{"compound": "Ge-I", "system": "(S_Ge–Al_Ge) defect complex, at the measured lattice, charge 0, spin 1/2, about C3v symmetry, nucleus: Ge with 4 Ge at 2.45 to 2.46 Å, 2.45 Å from the atom with the most spin, mean of 6 alike", "method": "r²SCAN on HSE06 geometries", "remark": "the cell is far too small for this state; sensitive to the k-mesh; the isotropic part lacks core polarization", "isotropic ⁷³Ge hyperfine constant [MHz]": -6.36, "b(⁷³Ge) (hyperfine tensor with A∥ = a + 2b) [MHz]": -0.43}
{"compound": "hexagonal GeO2", "system": "Mg_Ge defect, charge +1, spin 3/2, about C2 symmetry, nucleus: Ge with 4 O at 1.72 to 1.82 Å, 1.82 Å from the atom with the most spin, mean of 2 alike", "method": "PBEsol on HSE06 geometries", "remark": "a lower, rearranged state exists; the ground state is unsure; the isotropic part lacks core polarization", "isotropic ⁷³Ge hyperfine constant [MHz]": 5.14, "b(⁷³Ge) (hyperfine tensor with A∥ = a + 2b) [MHz]": 0.12}
{"compound": "zinc-blende Si0.5Ge0.5", "system": "Mn_Si defect, an ordered alloy, charge 0, spin 3/2, about C3v symmetry, nucleus: Ge with 3 Si at 2.38 Å and 1 Mn at 2.45 Å, 2.45 Å from the atom with the most spin", "method": "DD-PBE0 on HSE06 geometries", "remark": "may be spin-contaminated; sensitive to the k-mesh; rough, as it's sensitive to the k-mesh; the isotropic part lacks core polarization", "isotropic ⁷³Ge hyperfine constant [MHz]": 3.88, "b(⁷³Ge) (hyperfine tensor with A∥ = a + 2b) [MHz]": -0.38}